| Formula | Symmetry | Theory | Remark | Formation energy [eV/atom] | experimental value |
|---|---|---|---|---|---|
| orthorhombic Cu6SnSb | Pmm2 | PBE | - | 0.03 | - |
| tetragonal MgTi11Si8 | P4/m | PBE | - | -0.71 | - |
| orthorhombic ZrTa3Si4 | Pmm2 | PBEsol | - | -0.37 | - |
| hexagonal TaMoSe2Te2 | P-6m2 | MACE-MPA-0 (machine-learned potential) | doubtful: it includes the strain energy of another functional's geometry | -0.57 | - |
| hexagonal Sc3V3N8 | P-6 | LDA | doubtful: it includes the strain energy of another functional's geometry | -1.54 | - |
| SnSi7C8 | R3m | rSCAN | doubtful: it includes the strain energy of another functional's geometry | -0.13 | - |
| tetragonal HfTi6N7 | I4/mmm | r2SCAN | - | -1.97 | - |
| cubic CuAl3 | Pm-3m | r2SCAN+D4 | - | -0.03 | - |
| cubic Mo4Cr2B | Fd-3m | PBE | - | 0.05 | - |
| alpha-tin monoxide | P4/nmm | PBE+D3(BJ) | - | -1.34 | formation enthalpy -285.8 kJ/mol (298 K) |
| tetragonal Mn2Pd3Ag3 | I4mm | SevenNet-l3i5 (machine-learned potential) | - | -0.08 | - |
| EuAg3Hg2 | Cmmm | PBEsol | - | -0.22 | - |
| monoclinic yttrium niobate (YNbO4) | P21 | r2SCAN | doubtful: it includes the strain energy of another functional's geometry | -3.42 | - |
| tetragonal Mg4As2S | P4/mmm | PBEsol | - | -0.56 | - |
| LiInSe2 | P3m1 | MACE-MPA-0 (machine-learned potential) | - | -0.82 | - |
| trigonal Ga3AlAs2P2 | P3m1 | PBE | - | -0.40 | - |
| cubic CdNiO2 | Fd-3m | PW91 | doubtful: it includes the strain energy of another functional's geometry | -0.79 | - |
| orthorhombic TlInAsI | Fmmm | PET-OMat-S (machine-learned potential) | - | -0.21 | - |
| rhombohedral CsPt2S3 | R-3m | r2SCAN | - | -0.85 | - |
| V2WCN2 | Pm | SCAN | doubtful: it includes the strain energy of another functional's geometry | -0.65 | - |
| monoclinic NiPdGeSi | Pm | LDA | - | -0.52 | - |
| tetragonal Ti2NbRu3 | P4/mmm | MACE-MPA-0 (machine-learned potential) | - | -0.58 | - |
| InAlO3 | R3c | MS2 | doubtful: it includes the strain energy of another functional's geometry | -2.45 | - |
| monoclinic HfTi2VSi8 | Pm | PBEsol | - | -0.57 | - |
| gallium arsenide (GaAs) | - | MACE-MPA-0 (machine-learned potential) | - | -0.35 | formation enthalpy -74 kJ/mol (zincblende) |
| orthorhombic TiCo2NiSi2 | Pmn21 | RPBE | doubtful: it includes the strain energy of another functional's geometry | -0.55 | - |
| tetragonal ZrAlC2 | P4/mmm | PBE | - | -0.02 | - |
| tetragonal Sr2BiNbO6 | P4/mmm | WC | doubtful: it includes the strain energy of another functional's geometry | -2.32 | - |
| LiMnOF3 | P21 | PBE+U | - | -2.56 | - |
| orthorhombic InAlPAs | Pmm2 | PBEsol | - | -0.34 | - |
| Ge5Si9 | R3m | PBE | - | 0.02 | - |
| K2TaVO6 | P4/mmm | r2SCAN | - | -2.59 | - |